Computed values

crystal & space group & functional & result & lab value \\
\hline
Cs2MnCrCl6 & I4/mmm & r2SCAN+rVV10 & volume 26.2 Å³/atom & - \\
NaCuMnS2 & P4/nmm & r2SCAN meta-GGA & formation energy per atom -0.85 eV atom⁻¹ & - \\
LuCr2O7 & P1 & r2SCAN+U & formation energy per atom -2.23 eV atom⁻¹ & - \\
tetragonal CeCu2Si2 & I4/mmm, No. 139 & r2SCAN meta-GGA & density 6.55 g/cm3; cohesive energy (E_coh) 4.83 eV atom⁻¹; DOS(EF) 0.42 per eV per atom & - \\
cubic Tl2NiPdF6 & Fm-3m, No. 225 & r2SCAN+U & magnetic moment 0.00 μ_B/atom & - \\
hexagonal Li3Mg2Sn & P6_3/mmc, No. 194 & GGA-PBE & density 2.63 g/cm3; E_hull (compound itself excluded from the hull) 58 meV per atom; cohesive energy (E_coh) 2.05 eV atom⁻¹; DOS(EF) 0.31 per eV per atom & - \\
monoclinic LiCoAsO4 & Pc, No. 7 & GGA-PBE & maximum on-site magnetic moment 2.36 μ_B; saturation magnetization 0.00 T; ferromagnetic stabilization energy relative to the lowest competing magnetic order -6 meV per magnetic atom & - \\
TbLuCF2 & P3m1 & r2SCAN meta-GGA & volume 14.3 Å³/atom & - \\
orthorhombic EuTe2 & Pnma, No. 62 & GGA-PBE & magnetic moment 0.00 μ_B/atom & - \\
orthorhombic MoO2 & Pbcn, No. 60 & r2SCAN+U & maximum on-site magnetic moment 1.19 μ_B; saturation magnetization 0.67 T; magnitude of the spin polarisation P at the Fermi energy 100 % & - \\
beta-PbO & Pbcm & r2SCAN meta-GGA & density 9.04 g/cm3; E_hull (compound itself excluded from the hull) 11 meV per atom; cohesive energy (E_coh) 4.07 eV atom⁻¹ & density = 9.6 g/cm³ (β, orthorhombic (massicot)), cohesive energy = 3.4134 eV per atom (yellow, 0 K) \\
tetragonal CuFeI4 & I-4, No. 82 & r2SCAN+rVV10 & density 5.00 g/cm3; E_hull (compound itself excluded from the hull) -22 meV per atom; cohesive energy (E_coh) 2.77 eV atom⁻¹ & - \\